Simulation summary

* Ta$_{8}$Si in No. 139: LDA density of states within about 0.2 eV of the Fermi level 0.906 states/eV per atom
* half-Heusler CoVGe: PBEsol (remark: without LO-TO splitting) highest zone-center phonon frequency 302 cm⁻¹
* ordered Mg$_{0.375}$Hg$_{0.625}$S in No. 160: PBEsol formation energy -0.6 eV per atom
* NbCsO$_{3}$ in No. 99: rSCAN (remark: doubtful) mean electron effective mass 0.53 electron masses
* YMnFeGe2 in I-4m2, +0.75% biaxial strain in the (001) plane: r2SCAN net magnetic moment 1.2 μB per atom
* Cr$_{3}$GeP in No. 63: SevenNet-0 (machine-learned potential) lowest optical phonon at the zone centre (negative if imaginary) 70.04 cm⁻¹
* Co$_{2}$NiTi in No. 123: PBEsol volume 11 Å³ per atom
* Os$_{2}$Y$_{2}$CGe$_{2}$ in No. 12: MACE-MPA-0 (machine-learned potential) bulk modulus 114 GPa
* C$_{6}$H$_{6}$S$_{6}$ in No. 14, pressure: 4.5 GPa: HSE06+D3 calculated smallest direct gap 3.311 eV
* Na4Ba2SrCaBi4 in C2/m: r²SCAN+SOC (remark: doubtful: it includes the strain energy of another functional's geometry) formation energy -0.9 eV per atom
* Pt$_{6}$IrFe in No. 139, (001) biaxial strain, ε = +1%: r2SCAN density of states within about 0.2 eV of the Fermi level 0.747 states/eV per atom, spin polarisation near the Fermi level 11.31 %, largest spin moment on one atom 3.511 μB, energy relative to the unstrained cell 3.474 meV/atom, mean in-plane stress, positive in tension 3.560 GPa
* FeNi in No. 166: LDA density of states within about 0.2 eV of the Fermi level 1.058 states/eV per atom, mean Fermi velocity 3.141 10⁵ m/s, spin polarisation near the Fermi level -38.60 %, largest spin moment on one atom 2.333 μB [observed: Fe0.5Ni0.5 (alloy, Fm-3m): ordered moment 2.54 μB (single crystal, for Fe, 300 K, disordered, neutron scattering)]